Calculated properties

| Compound | Symmetry | Case | Theory | Remark | Result |
|---|---|---|---|---|---|
| gas-phase dissociative ionization e⁻ + SeHEt → SeH + C2H5⁺ + 2 e⁻ | - | - | ωB97M-V//ωB97X-D3(BJ) | not checked against measurements | thermochemical threshold energy at 0 K 10.57 eV |
| Co at the symmetric [12̄10] tilt grain boundary with (202̄1) boundary plane in hcp Ru | - | areal solute density 1/0.72 nm⁻² | DFT (PBEsol) | only its sign in r2SCAN was checked against measurements | Rice-Wang change in the work of separation per solute atom (negative if embrittling) (solute at its most stable site on either fracture surface) -0.07 eV |
| c-silicon | - | Al_{Si}–Crᵢ complex, charge 0, spin 5/2, about C3v symmetry, nucleus: Si with 3 Si at 2.34 to 2.39 Å, 1 Al at 2.48 Å and 1 Cr at 2.73 Å, 2.73 Å from the atom with the most spin, mean of 3 alike | DD-PBE0 on HSE06 geometries | the isotropic part lacks core polarization | isotropic ²⁹Si hyperfine coupling a 1.36 MHz; axial ²⁹Si hyperfine coupling b (A∥ = a + 2b) -1.74 MHz |
| an extra Ru atom in silicon-rich hydrogenated amorphous silicon nitride (SiN:H) with 13% H | - | mean over cells' lowest sites | HSE06 on r2SCAN geometries | not checked against measurements; the glass is a bond-switching model | transition level above valence band (+2/+1) 0.51 eV; transition level above valence band (+1/0) 0.62 eV; transition level above valence band (0/-1) 2.82 eV |
| Nb₂B₃ | Cmcm | - | LAK | not checked against measurements | ballistic conductance per area (across the (111) plane) 0.731 ×10¹⁵ S/m²; ballistic conductance per area (mean over all planes) 0.694 ×10¹⁵ S/m² |
| HCl adsorbed on W(110) | - | - | r2SCAN+rVV10//rev-vdW-DF2 | the same calculation in rev-vdW-DF2 missed its lab check on binding energies | harmonic free energy of adsorption at 10 Pa (200 °C) 0.55 eV; harmonic free energy of adsorption at 10 Pa (300 °C) 0.74 eV; harmonic free energy of adsorption at 10 Pa (400 °C) 0.94 eV |
| gaseous AlCl2(NHtBu) | - | name: (tert-butylamido)dichloroaluminium | binary-encounter-Bethe (BEB) theory on Hartree-Fock orbitals with an ωB97M-V threshold | not checked against measurements | total electron-impact ionization cross section at 10 eV 0.106 Å²; total electron-impact ionization cross section at 12 eV 0.392 Å²; total electron-impact ionization cross section at 15 eV 2.04 Å²; total electron-impact ionization cross section at 20 eV 6.86 Å²; total electron-impact ionization cross section at 30 eV 13.8 Å²; total electron-impact ionization cross section at 50 eV 19.7 Å² |
| wurtzite AlN | P63mc | Pt on Al's site, neutral, 3 unpaired electrons | HSE06 (partly with r2SCAN force constants) + T-matrix | not checked against measurements; leaves out scattering by the defect's spin or reorientation | resonant phonon-scattering frequency 2.3 THz |